Simulation summary

At the r2SCAN+U level, TTB-type K2CeNb5O15 shows a site moments (Ce) of 0.94 μB.